Computed values

crystal  symmetry  functional  remark  result
HfPt$_{2}$Se$_{5}$Te  Cm, no. 8  rVV10  doubtful: the gap is so narrow that the bands may be inverted  hole mass (harmonic mean over directions) 0.549 m_e
AuCuSb$_{2}$Se$_{4}$  I$\bar{4}$, no. 82  r²SCAN+D3(BJ)  -  hole mass (harmonic mean over directions) 0.558 m_e
Ag$_{2}$Zn$_{2}$In$_{2}$TeSe$_{5}$  P1, no. 1  r²SCAN+D4+SOC  doubtful  hole mass (harmonic mean over directions) 0.162 m_e
Ag$_{2}$CdGeS$_{2}$Se$_{2}$  Fmm2, no. 42  HSE06  doubtful  hole mass (harmonic mean over directions) 0.360 m_e
CsRbScInO4  P2/m  PBEsol  -  hole mass (harmonic mean over directions) 1.117 m_e; shear modulus (Hill average) 49.96 GPa; Young's modulus (Hill average) 128.0 GPa; Poisson's ratio (Hill average) 0.281; longitudinal speed of sound in a polycrystal 5.281 km/s
Cs$_{4}$TlF$_{5}$  I4, no. 79  r2SCAN  -  hole mass (harmonic mean over directions) 2.429 m_e
Ag3SbSe3  R3c  mTASK  -  hole mass (harmonic mean over directions) 0.459 m_e
Mg$_{2}$Cd$_{2}$HgTe$_{5}$  R3m, no. 160  r2SCAN  -  hole mass (harmonic mean over directions) 0.233 m_e
ZrTeHBr  R3m, no. 160  LDA  -  hole mass (harmonic mean over directions) 0.728 m_e; shear modulus (Hill average) 25.94 GPa; Young's modulus (Hill average) 64.43 GPa; elastic constant C11 151.3 GPa; elastic constant C12 35.32 GPa
CdBeSSe  P$\bar{4}$m2, no. 115  TASK  -  hole mass (harmonic mean over directions) 0.474 m_e
Rb$_{2}$CdCl$_{2}$Br$_{2}$  I4/mmm, no. 139  SOGGA  doubtful  hole mass (harmonic mean over directions) 5.344 m_e
Cu$_{2}$SnCl$_{6}$  R$\bar{3}$, no. 148  TM  doubtful  hole mass (harmonic mean over directions) 4.483 m_e
GaAlTeSSe  P1, no. 1  r²SCAN+D3(BJ)  -  hole mass (harmonic mean over directions) 0.804 m_e
Al4PAsSb2  R3m  PBEsol  -  hole mass (harmonic mean over directions) 0.238 m_e; shear modulus (Hill average) 33.91 GPa; Young's modulus (Hill average) 86.34 GPa; elastic constant C11 113.5 GPa; elastic constant C12 39.38 GPa
Al4NP2As  P-4m2  r2SCAN  doubtful  hole mass (harmonic mean over directions) 0.353 m_e
CsRbH$_{2}$Cl$_{4}$  I422, no. 97  HSE06  doubtful  hole mass (harmonic mean over directions) 1.727 m_e
KNaCdTe$_{2}$  I$\bar{4}$m2, no. 119  WC  -  hole mass (harmonic mean over directions) 0.540 m_e
Ga$_{2}$BAlN$_{3}$P  Pm, no. 6  TASK  -  hole mass (harmonic mean over directions) 0.414 m_e
Y$_{2}$SiGeO$_{7}$  P2$_{1}$/m, no. 11  SOGGA11  doubtful  hole mass (harmonic mean over directions) 4.874 m_e
SnSi2Ge2  Cm  HSEsol  -  hole mass (harmonic mean over directions) 0.142 m_e; energy of mixing from SnSi4 and SnGe4 in the C2/m structure 9.463 meV/atom
BeInAlTeSe$_{3}$  P1, no. 1  mTASK  doubtful  hole mass (harmonic mean over directions) 0.501 m_e
Sr3ZnN2O  P4/mmm  revTPSS  -  hole mass (harmonic mean over directions) 0.645 m_e
KBeSb  P$\bar{6}$m2, no. 187  PBEsol  -  hole mass (harmonic mean over directions) 0.304 m_e; shear modulus (Hill average) 23.89 GPa; Young's modulus (Hill average) 57.77 GPa; elastic constant C11 101.0 GPa; elastic constant C12 26.38 GPa
Au$_{3}$VTe$_{4}$  P$\bar{4}$3m, no. 215  r2SCAN  -  hole mass (harmonic mean over directions) 0.293 m_e
MgZn$_{4}$S$_{3}$Te$_{2}$  R3m, no. 160  PBEsol  doubtful: the gap is so narrow that the bands may be inverted  hole mass (harmonic mean over directions) 0.329 m_e
ZnHfN$_{2}$  I$\bar{4}$2d, no. 122  AM05  doubtful  hole mass (harmonic mean over directions) 1.365 m_e
K$_{2}$GaInO$_{4}$  P2/m, no. 10  r2SCAN  doubtful  hole mass (harmonic mean over directions) 1.390 m_e
Cd$_{4}$S$_{2}$SeTe  I$\bar{4}$2m, no. 121  PBEsol  -  hole mass (harmonic mean over directions) 0.182 m_e; shear modulus (Hill average) 15.67 GPa; Young's modulus (Hill average) 42.78 GPa; elastic constant C11 65.61 GPa; elastic constant C12 47.07 GPa
Ba$_{6}$SnS$_{8}$  Fm$\bar{3}$m, no. 225  HSE06  doubtful  hole mass (harmonic mean over directions) 0.833 m_e
CdSn$_{2}$ZnO$_{4}$  Pm, no. 6  SCAN+rVV10  -  hole mass (harmonic mean over directions) 0.599 m_e
MgBi2O6  P-31m  EV93  doubtful  hole mass (harmonic mean over directions) 4.274 m_e
Li$_{2}$ZnCdIn$_{2}$Se$_{6}$  P1, no. 1  PBEsol+D3(BJ)  -  hole mass (harmonic mean over directions) 0.392 m_e